Computed values

Crystal & Symmetry & System & expt. & Functional & Remark & Result \\
\hline
BaGaSbF & P4/nmm & - & - & GGA-PBEsol & - & ΔH$_f$ -1.75 eV/atom \\
TiNb2TaC4 & P4/mmm & - & - & vdW-DF3-opt1 & - & ΔH$_f$ -0.78 eV/atom \\
niobium(II) oxide & Pm-3m, #221 & As substituting for Nb (As$_\text{Nb}$), 1 in 12 & - & HSE & - & average DOS within approximately ±0.4 eV of the Fermi level 0.199 states/eV per atom \\
Pd$_2$Ag$_5$ intermetallic & P-1, #2 & neutral Ag-site vacancy (V$_\text{Ag}$) (next to 6 Ag and 6 Pd), 28-atom cell & - & r²SCAN & - & average outward relaxation of the first-neighbor shell around the defect -0.036 Å; max. displacement of host atoms 0.086 Å \\
CaC2-type barium dioxide(100) & - & 15.1 Å film & - & r²SCAN & - & E$_{surf}$ 1.08 J/m² \\
beta-Nb2C & P-31m & (10-10) surface, 15.6 Å film & bulk NbC0.5 (alloy, orthorhombic): band gap 0 eV (a metal, no gap) & GGA-PBEsol & - & calculated VBM–CBM gap 0.00 eV \\
ordered Cd$_{0.4}$Zn$_{0.6}$Se$_{0.3}$S$_{0.1}$Te$_{0.6}$ & Cm, #8 & - & - & PET-MAD-S 1.6+D3(BJ) (machine-learned potential) & - & ΔH$_f$ -0.62 eV/atom \\
MgMoN2 & P63/mmc & Y substituting for Mg, 1 in 8 & - & GGA-PBEsol & doubtful: the moment doesn't fit the electron count, so bands are partly filled on this k-mesh & calculated max. energy gap near E$_F$ 0.537 eV; calculated HOMO-LUMO gap 0.000 eV \\
BaCuSnSb & Cmcm & - & - & PET-MAD-S 1.6 (machine-learned potential) & - & atomic volume 27.4 A^3/atom \\
Zr$_4$NiPtGe$_2$Si$_2$ & Cm, #8 & - & - & r²SCAN+rVV10 & - & atomic volume 16.8 A^3/atom \\
Ca$_2$Co$_4$Ge$_3$P & P4mm, #99 & Ni substituting for Co (Ni$_\text{Co}$) (next to 2 Ge and 2 P), 12.5% Ni & - & PBEsol+DMFT & - & maximum PM-phase persistent d-shell moment 0.323 μ_B; maximum instantaneous local moment of a d shell 1.393 μ_B \\
stishovite (silicon(IV) oxide) & P4$_2$/mnm, #136 & Cr substituting for Si (Cr$_\text{Si}$), 1 in 16 & - & v2-sregTM & - & total spin moment per cell 2.017 μ_B; largest on-site spin moment 1.888 μ_B \\